Crystal  Space group  System  Method  Remark  Vacuum work function [eV]  experiment
ZrWC$_2$  -  slab cut parallel to the (11-20) plane, slab thickness of about 9 Å, indexed in the ordered cell, W atoms nearest the surface replaced with Mo  PBEsol  -  3.75  -
NbWSe4  Cm  sheet, 2 layers  LDA  -  5.71  -
MnP-type PdSi  Pnma  (100) surface, 8.3 Å film  PBE  -  4.74  -
MnP-type ZrTe  -  (010) slab, d$_{slab}$ = 3.7 Å  PBEsol  -  3.92  -
TiMo  Cmme, no. 67  (010) slab, d$_{slab}$ = 9.1 Å  PBE  -  4.56  -
SrYCoO$_4$  I4mm, no. 107  (100) slab, d$_{slab}$ = 9.2 Å  PBEsol  -  3.40  -
NbNiSi  F-43m, no. 216  (110) slab, d$_{slab}$ = 8.0 Å  WC  doubtful  4.48  -
W$_6$Mo  C2/m, no. 12  (110) slab, d$_{slab}$ = 8.6 Å  revPBE  -  4.12  -
Ba$_4$HgCdSn$_2$  R-3m, no. 166  (10-10) slab, d$_{slab}$ = 3.5 Å  HSE06+D3(BJ)-ATM  -  2.67  -
HfNbO₄  P2₁/c  (001) slab, 8.0 Å film  BLYP  -  3.17  -
WC-type NbN  -  (11-20) slab, d$_{slab}$ = 14.6 Å  r2SCAN+rVV10  -  4.24  NbN (phase not stated): work function 3.92 eV
Ge4Si3C  Cm  (010) surface, 5.6 Å film  LDA  doubtful: the cells may differ in a second way, such as a distortion that only some of them made, so their differences needn't come from the stated change  4.75  -
MoAsBr  -  S replacing Br in a sheet, site fraction 1/12  PBEsol  doubtful  5.85  -
HfNbCN  R3m  (11-20) surface, 9.4 Å film  LDA  -  3.65  -
LiZn  Pm-3m, no. 221  (110) slab, d$_{slab}$ = 12.9 Å  PBE  -  3.33  -
NaTl-type NaIn  -  (001) slab, d$_{slab}$ = 9.3 Å  LDA  -  3.19  -